DFT results

Calculations on an O atom (bonded to 1 In, 1 Ga and 1 Zn; 3.67 Å from the defect) at an O vacancy holding one H (charge +1; as H on metal; the missing O was bonded to 2 In and 2 Zn; nearest metals In at 1.9 Å, In at 2.4 Å, Zn at 2.8 Å, Zn at 2.8 Å and Zn at 3.0 Å) in amorphous InGaZnO4 (cooled at 270 K/ps) with r2SCAN (remark: not checked against measurements; a learned potential made the glass; without the cell's charged background, about 0.2 eV higher per unit of positive charge; with the core hole its sign may differ) yield an O 1s binding energy shift without final-state effects, relative to the O average in the defect-free film of 0.35 eV and an O 1s binding energy shift in the initial-state approximation, relative to the same atom without the defect of 0.37 eV.